First-principles data

DFT-r2SCAN run on NiBaCl6 (R-3m), at 2 GPa finished: ΔV/V = -6.130 %
DFT-HSE06 run on Tl3WO3F3 (R3), at 4 GPa finished: ΔV/V = -10.86 %
DFT-r2SCAN run on Al9Cu4Ni2 (P-3m1), at 5 GPa finished: ΔV/V = -3.576 %
DFT-r2SCAN run on rosiaite-type NiSb2O6 (P-31m), at 1.5 GPa finished: ΔV/V = -1.037 %
DFT-r2SCAN run on Ag4TeS5 (I4/m), at 7.5 GPa finished: ΔV/V = -7.848 %
DFT-r2SCAN run on Ge5Si5C4 (R3m), at 2 GPa finished: ΔV/V = -1.912 %
DFT-PBEsol run on Fe4Co3 (I4/mmm), at 16 GPa finished: ΔV/V = -6.208 %
HSE06+D3 run on AlGa7Te2Se6 (P3m1), at 2 GPa finished: ΔV/V = -6.887 %